O1 Zn1 (No. 108), Ni dopant on a Zn site, on 1 of 16 sublattice sites / r²SCAN / length of lattice vector a: 6.402 angstrom / unit cell dimension c: 5.154 angstrom / average of the 4 shortest interatomic distances from the doping site: 1.971 angstrom / volumetric strain based on volume per atom: -0.243 %
Ca2 Pt3 Rh1 Si4 (No. 115), neutral Ca-on-Pt antisite defect (4-fold site), supercell of 40 atoms / DFT-LDA / density of states N(E) averaged over approximately E$_F$ ± 0.4 eV: 0.435 states/eV per atom
Ag2 As1 O6 V1 (No. 2) / GGA-PBEsol / length of lattice vector a: 6.323 angstrom / unit-cell parameter b: 6.405 angstrom / unit cell dimension c: 7.191 angstrom
CuSn2 (Fm-3m), (110) surface, 11.3 Å film / r²SCAN / work function Φ: 4.4 eV
Sn2Ge3Se2Te3 (R3m), neutral Se-on-Te antisite (next to 3 Ge), 40-atom cell, from the pure elements / r2SCAN+SOC (remark: doubtful: it includes the strain energy of another functional's geometry) / formation energy E$_f$: -0.3 eV
Mg3 Ni5 O8 (No. 166), Pd dopant on a Ni site (site 1 of 3), on 1 of 10 sublattice sites / r²SCAN (remark: not the ground state) / total spin magnetic moment of the cell: 16 μB / maximum local spin moment: 1.681 μB
Ga1 In3 N6 Sc2 (No. 12), (100)-oriented surface, t$_{film}$ = 4.8 Å / PET-OMAD-S (machine-learned potential) / surface energy σ: 2.0 J m⁻²
ordered PtS$_{0.25}$SeTe$_{0.75}$ (No. 6), neutral Pt-site vacancy (site 3 of 4), supercell of 24 atoms / MVS / density of states N(E) averaged over approximately E$_F$ ± 0.4 eV: 0.245 states/eV per atom
Hf3 S2 Se2 Te2 (No. 5), two-dimensional (2D) nanosheet, 1 monolayer / HSE12s / electron affinity: 4.9 eV
Cu2 Fe4 Sc5 Zr1 (No. 139) / GGA-PBEsol (remark: doubtful: the average over energy may be far from the value at the Fermi level itself, and can even change the other way) / density of states N(E) averaged over approximately E$_F$ ± 0.4 eV: 0.832 states/eV per atom
Ag1 In2 Sc3 (No. 123), neutral Sc-site vacancy (12-fold site), supercell size: 24 atoms, reference: pure elements / GGA-PBEsol / formation energy E$_f$: 1.6 eV
In1 Mg2 Pt1 Sr1 (No. 107), (100)-oriented surface, t$_{film}$ = 8.7 Å / HSE / calculated bandgap energy: 0.0 eV